First-principles data

## a-InGaZnO4 at a low density of 5.53 g/cm³, H on metal at an O vacancy holding two H (charge 0)
LAK on r²SCAN geometries results
remark: such values missed their lab check, which had only other elements; a learned potential made the glass; some sites aren't minima in HSE06; some sites include a lasting rearrangement of the glass
size of the quadrupole coupling C_Q of ²H (mean over 16 sites): 0.070 MHz
size of the quadrupole coupling C_Q of ²H (lowest of 16 sites): 0.041 MHz
size of the quadrupole coupling C_Q of ²H (highest of 16 sites): 0.087 MHz
scatter (1σ) of the size of the quadrupole coupling C_Q of ²H (over 16 sites): 0.012 MHz
size of the quadrupole coupling C_Q of ²H (mean over the 3 sites where it's bonded to 1 Ga and 1 Zn): 0.082 MHz
size of the quadrupole coupling C_Q of ²H (mean over the 3 sites where it's bonded to 1 In): 0.069 MHz